La4RhPt2 (C2/m) by r2SCAN meta-GGA -> electric field gradient Vzz at Pt -25.9 ×10²¹ V/m², ηQ(Pt) 0.34
Ba3SrO4 (Cmmm), vanadium incorporated on the Sr sublattice, at the defect's most favorable μ limit by r²SCAN with HSE06 band edges (remark: further charges may be stable) -> energy of defect formation with the Fermi level at the gap centre -1.42 eV
6H-zinc sulphide (P6_3mc), mobile holes (h⁺) by r²SCAN+SOC -> thermopower at 300 K for a doping level of 1e+18 cm⁻³ 562 μV/K
Sr5Ag (C2/m) by r2SCAN meta-GGA -> net magnetic moment μ 0.00 μB/atom
CuAlBr4 (P-42c), holes by HSE06+SOC -> thermopower at 900 K for a doping level of 1e+18 cm⁻³ 832 μV/K, thermopower at 900 K for a doping level of 1e+19 cm⁻³ 634 μV/K, thermopower at 900 K for a doping level of 1e+20 cm⁻³ 436 μV/K, thermopower at 900 K for a doping level of 1e+21 cm⁻³ 243 μV/K
HfMnRu2 (P4/mmm) by r²SCAN+SOC -> E_MAE -0.28 meV per magnetic atom
Nb4AuIn (Cmmm), 197Au Mössbauer spectrum by r2SCAN meta-GGA -> gold quadrupole splitting Δ 2.95 mm/s, electric field gradient Vzz at Au 25.1 ×10²¹ V/m², ηQ(Au) 0.82
Hf2FeP (P2_1/m) by r²SCAN+SOC -> orbital contribution to the Fe magnetic moment with spins oriented along [1 0 −0.42] 0.068 μB, m_orb(Fe) for M ∥ b 0.069 μB
AuIn5Te8 (C2) by r²SCAN+rVV10 and r²SCAN -> h⁺ polaron eff. mass 0.30 m_0
NdPtSi (I4_1md) by r2SCAN meta-GGA -> electric field gradient Vzz at Pt 39.5 ×10²¹ V/m², ηQ(Pt) 0.11
F-43m InP(100)/I-42d MgGeAs2(001) by r²SCAN+rVV10 with HSE06 band edges (remark: not checked against measurements) -> ΔEv (film relative to the substrate) -0.20 eV
wurtz-stannite Cu2MgSiSe4 by r2SCAN meta-GGA -> h⁺ polaron eff. mass 0.88 m_0
chromium monogermanide (CrGe) (P2_13) by r2SCAN meta-GGA -> θCW -1030 K
Nb2OsPtSn2 (I-42d) by r2SCAN meta-GGA -> electric field gradient Vzz at Os 2.42 ×10²¹ V/m², ηQ(Os) 0.00
Y3IrPdAgIn3 (P-6), 193Ir Mössbauer spectrum by r2SCAN meta-GGA -> iridium quadrupole splitting Δ 6.09 mm/s, electric field gradient Vzz at Ir 39.5 ×10²¹ V/m², ηQ(Ir) 0.00
Ge3SiO8 (P3_221), Al incorporated on the Ge sublattice (AlGe), Wyckoff site 3a, x = 0.27, y = 0, z = 2/3, growth conditions minimizing the defect's formation energy by r²SCAN with HSE06 band edges (remark: further charges may be stable) -> formation energy (charge 0, Fermi level at VBM) 1.82 eV, formation energy (charge -1, Fermi level at VBM) 4.08 eV
Rb2KHg3F12 (P-1) by HSE06 hybrid DFT -> calculated direct gap Eg^dir 1.81 eV, calculated Eg (with SOC) 1.44 eV
body-centered cubic rubidium by vdW-DF-cx -> bulk modulus 3 GPa; vs lab value: bulk modulus = 2.61 GPa (isothermal, diamond anvil cell XRD)
Ba4As2Cl (R-3m) by r²SCAN+rVV10 -> electronic DOS g(EF) 0.12 per eV per atom, bare Sommerfeld coefficient 2.03 mJ/(mol K²)
MnAuTe2 (P2_1/m) by r²SCAN+rVV10 -> magnitude of e²qQ/h at the Au site 450 MHz, max. NQR freq. (Au) 226 MHz
amorphous Ge5Se58Te37 by r²SCAN with HSE06's shift -> calculated Tauc gap 1.030 eV
CoAuSb2 (P-3m1) by r²SCAN+SOC -> magnetocrystalline anisotropy coefficient -0.11 MJ/m³, E_MAE -0.053 meV per magnetic atom
Imma Zn2SnO4(101) [spinel (111)]/P-3m1 Hf2N2S(0001) stack by r²SCAN+rVV10 -> work per unit area to separate the interface into two free surfaces 1.45 J/m^2, interfacial dipole energy -0.58 eV
MgGa2V3O8 (C2) by r2SCAN meta-GGA -> net magnetic moment μ 0.00 μB/atom
Bi2PdZrO6 (C2), Pb incorporated on the Bi sublattice (PbBi), at the defect's most favorable μ limit by r²SCAN with HSE06 band edges (remark: further charges may be stable) -> energy of defect formation with the Fermi level at the gap centre -0.06 eV
BaCaLa2Co (P4/mmm) by r2SCAN meta-GGA -> relative change in magnetic moment per unit volumetric strain, (dM/M)/(dV/V) 13.0
CdZn4S5 (P3m1) by r²SCAN+SOC -> a-axis electrical conductivity per relaxation time σ/τ of the undoped material at 900 K 2.4e-05 ×10¹⁸ per Ω m s, σc/τ (undoped, 900 K) 3.9e-06 ×10¹⁸ per Ω m s
Na6FeBr6Cl2 (Fm-3m) by r²SCAN+U+rVV10 -> antiferromagnetic ordering temperature 0.80 K, T_MFA 1.9 K, magnon bandwidth 0.44 meV
Magnéli phase tetratitanium heptoxide by HSE06+D3 -> spin moment at the Ti site 0.64 μB
copper vanadium selenide (Cu3VSe4) (P-43m) by HSE06+SOC -> Seebeck coefficient at zero doping and 900 K with 1/τ(E) ∝ DOS(E) 926 μV/K
Ni5RuPt4 (P4/mmm) by r2SCAN meta-GGA -> electric field gradient Vzz at Ru 0.39 ×10²¹ V/m², magnitude of e²qQ/h at the Ru site 4.30 MHz, max. NQR freq. (Ru) 1.29 MHz
BaZn (P6_3/mmc) by r²SCAN+rVV10 -> DOS at the Fermi level 0.43 per eV per atom